Calculated properties

crystal	space group	case	theory	remark	result
gaseous SiCl2(AsH3)	-	name: (arsine)dichlorosilicon	r²SCAN-D4//ωB97X-D3(BJ)	not checked against measurements	vertical ionization energy 8.39 eV; adiabatic IP 7.67 eV; adiabatic electron affinity (AEA) with the anion as a loose complex of fragments 1.32 eV; VDE of the anionic complex of weakly interacting fragments 1.70 eV
Langmuir–Hinshelwood reaction H$_{2}$O* + Cl* → HCl* + OH* on the Si termination of PtSi(011) (axis convention b < a < c)	-	-	r²SCAN+rVV10//rev-vdW-DF2	not checked against measurements	reaction energy relative to isolated adsorbed species, without coadsorbate interactions 0.48 eV
amorphous form of Ga$_{2}$O$_{3}$	-	Ga atom (bonded to 4 O; 3.52 Å from the defect) at an O vacancy (charge +2; the missing O was bonded to 3 Ga; nearest metals Ga at 2.6 Å, Ga at 2.8 Å, Ga at 2.8 Å, Ga at 3.0 Å and Ga at 3.2 Å)	LAK on r²SCAN geometries	such values missed their lab check; a learned potential made the glass; the sign means little, as η is near 1	⁷¹Ga NMR quadrupolar coupling parameter C_Q 6.1 MHz
amorphous InGaZnO4	-	Zn atom (bonded to 4 O; 3.58 Å from the defect) at interstitial H (charge +1; as a hydroxyl; nearest metals Zn at 2.3 Å, Ga at 2.4 Å, Zn at 2.8 Å, In at 3.0 Å and Ga at 3.1 Å)	HSE06 on r²SCAN geometries	such values missed their lab check; a learned potential made the glass; the structure isn't a minimum in HSE06; includes a lasting rearrangement of the glass	nuclear quadrupole coupling constant C_Q of ⁶⁷Zn 24.6 MHz
clean (0001) facet of Ru	-	HfI4 adsorbed on a full inhibitor layer of butylphosphonic acid (bound by BuPO3H2 → PC4H10O3* + ½ H2; 5.7 per nm²), less one molecule per cell,, 1.57 nm² supercell	r²SCAN+rVV10	not checked against measurements; the reference layer relaxed to a lower form	molecular adsorption energy (negative if bound) -0.50 eV
wurtzite ZnO	P6$_{3}$mc, No. 186	interstitial oxygen, charge 0, C1 but nearly Cs symmetry, local vibrational mode: the 3rd highest of 4, an asymmetric Zn-O-Zn stretch	PBEsol at r²SCAN's lattice	its lab check passed, but had no case like this; may lie within the host's longitudinal optical band	harmonic frequency ω 580 1/cm
Al(CH$_{3}$)$_{2}$Br adspecies on the Al termination of Al$_{3}$Ti(110)	-	-	rev-vdW-DF2	this method missed its lab check on binding energies; an adsorbate has partly split; some starts fell apart, so it may be short-lived	free energy of adsorption with harmonic vibrational contributions at 200 °C and 10 Pa 0.16 eV; free energy of adsorption with harmonic vibrational contributions at 300 °C and 10 Pa 0.43 eV; free energy of adsorption with harmonic vibrational contributions at 400 °C and 10 Pa 0.69 eV
H/Ge(100)-(2×1) with H-Ge-Ge-H dimers	-	etch step (*Ge)2(*GeH)GeH + H2O(g) + H2O(g) → (*Ge)(*GeH)GeH(OH) + *GeH + H2O(g) (H2O breaking the Ge-Ge back bond, with a second H2O as the proton's relay), 1.28 nm² surface cell	rev-vdW-DF2//r²SCAN+rVV10	not checked against measurements	energy of co-adsorption of both molecules prior to reaction (exothermic negative) -0.58 eV; reaction energy from separated reactants to separated products 0.74 eV; E(adsorbed products) − E(separated reactants) 0.35 eV; energy required to desorb the volatile reaction product 0.38 eV
clean monoclinic HfO$_{2}$($\bar{1}$11) surface	-	etch step ClF3(g) → ClF (on 1 O) + 2 F (each on 1 Hf) (ClF3 breaking its Cl-F bond), 1.31 nm² surface cell	r²SCAN+rVV10	-	zero-point energy correction to the pre-reaction adsorption energy 0.03 eV; ΔE$_{ZPE}$ for the reaction, from isolated reactants to product 0.04 eV
zinc blende AlN with Nd on 8.33% of the cation sites	-	stress-free, one quasi-random Al44Nd4N48 cell	HSE06 on r²SCAN+rVV10 geometries	not checked against measurements; 4f levels left out	E$_{VBM}$ − E$_{VBM}$(wurtzite), aligned at the anions -0.14 eV; conduction-band offset relative to the wurtzite phase, aligned at the anions -0.66 eV
interstitial La in a-SiCN:H with 39 at.% H	-	electron chemical potential at midgap	DD-PBE0 on r²SCAN geometries	not checked against measurements; the glass is a bond-switching model	charge state with the lowest formation energy 1 e
Ba(C$_{6}$H$_{5}$O$_{7}$)(H$_{2}$O)$_{5}$⁻ (aq)	-	distorted dodecahedral, singlet, ligand bound by 1 alcohol OH and 2 carboxyl O, protonated at coordinated alcohol O; ligand, in any protonation state: citrate	B3LYP-D4/C-PCM with no outer waters	-	Ba–O(carboxy) bond length, shortest 2.707 angstrom; Ba–O(ligand carboxyl) bond length (max.) 2.830 angstrom; bond length from Ba to the ligand's alcohol OH 2.793 Å; minimum Ba–O(H2O) bond distance 2.803 angstrom; max. barium–water bond length r(Ba–O$_{w}$) 2.897 angstrom